Computed values

Pd3ZnB (Cc) by r²SCAN -> average interband ε₂ between 800 and 2500 nm 32